Computed values

TaBr4 adsorbed on the N termination of epsilon-TaN(10-11) / detailed balance with unit sticking on rev-vdW-DF2 (remark: this method missed its lab check on binding energies; some starts fell apart, so it may be short-lived) / log10 of the rate constant for desorption in s⁻¹ at 200 °C: -38.5 / log10 of the rate constant for desorption in s⁻¹ at 300 °C: -28.6 / log10 of the rate constant for desorption in s⁻¹ at 400 °C: -21.6
tetragonal (P42/nmc) Hf0.5Zr0.5O2, clamped to the polar phase's (101) plane at -2% biaxial strain, in its own lowest orientation, one quasi-random Hf16Zr16O64 cell / r2SCAN meta-GGA (remark: the same calculation in r2SCAN+rVV10 missed its lab check) / tr(ε^S)/3 (static, relative): 48.5 / static εzz at fixed strain, z along the film normal and the fourfold axis at about 45° to z: 50.4 / lowest principal static κ at fixed strain: 17.1 / intermediate principal static κ at fixed strain: 54.2 / maximum principal static dielectric constant, strain-clamped: 74.2
copper (Cu) (#225), densely packed step exposing a triangular microfacet (step B) on the (111) facet, unreconstructed, one layer high, from the vicinal (553) surface with terraces 9.5 Å wide, mean over the Cu atoms with 9 neighbours within 3.03 Å / DFT (PBEsol) / atomic shift from the bulk-truncated position perpendicular to the vicinal plane (positive toward the vacuum): -0.02 Å / average bond length change relative to bulk: -0.6 % / centre of the occupied d band (εd − EF): -2.59 eV
the Al-rich antiphase boundary on (1 0 0) with displacement vector 1/2[1 -1 1] in CsCl-type OsAl / r2SCAN meta-GGA (remark: not checked against measurements) / antiphase boundary energy at the chemical potential of elemental Al: -1.418 J m⁻²
TiO2 (rutile), (110) film at -1% biaxial strain, space group Imma, the ideal rutile cell's axes a ≤ b / r2SCAN+rVV10 (remark: this method missed its lab check; r2SCAN+rVV10 missed a lab check of how strain shifts anatase's soft mode; undoped rutile TiO2 comes out much too soft) / ω_soft (E ∥ a): 97 cm⁻¹ / soft-mode frequency ωs in the b direction: 97 cm⁻¹ / soft-mode wavenumber along c: 98 cm⁻¹ / fraction of the a-axis ionic permittivity due to the soft mode: 0.17 / soft-mode fraction of the ionic dielectric tensor component ε_ion,bb: 0.17 / soft-mode fraction of the ionic dielectric constant along c: 0.31
4-atom Au cluster on bare Ti-terminated TiN(111), lowest form found, unreacted with the surface / RPBE (remark: the same calculation in r2SCAN+rVV10 missed its lab check; the slab's magnetism may be an artefact) / energy per atom above the bulk-metal reference: -1.12 eV / binding energy per atom relative to free atoms (positive = bound): 3.57 eV / energy to split into supported clusters of 2 and 2 atoms: -0.01 eV
amorphous Al2O3 surface with an OH density of 7.2 nm⁻², butyl(dimethylamino)dimethylsilane adsorbed, 2.22 nm² cell / HSE06-D3(BJ)//r2SCAN+rVV10 (remark: not checked against measurements; one patch of a glass that a learned potential made; the slab has a lower form) / energy of molecular adsorption, with negative values meaning bound: -1.47 eV
a-In–Ga–Zn–O with cation ratio In:Ga:Zn = 2:2:1, Zn atom (bonded to 5 O; 2.51 Å from the defect) at interstitial H (charge -1; as a hydroxyl; nearest metals Zn at 2.5 Å, In at 2.6 Å, In at 2.6 Å, Zn at 2.9 Å and Ga at 3.0 Å) / HSE06 on r2SCAN geometries (remark: such values missed their lab check; a learned potential made the glass; metals trap two of the electrons, and in HSE06 such forms are almost never as stable as charge +1; includes a lasting rearrangement of the glass) / ⁶⁷Zn C_Q: 12.4 MHz